{"formula": "magnesium titanate (MgTiO3)", "sg": "P-1", "case": "(100) facet, 5.0 Å slab", "xc": "PBEsol", "ionization potential [eV]": 5.8}
{"formula": "Rb2MnHgCl6(100) slab", "sg": "Fm-3m", "case": "14.4 Å slab", "xc": "HISS", "remark": "not the ground state", "ionization potential [eV]": 7.3}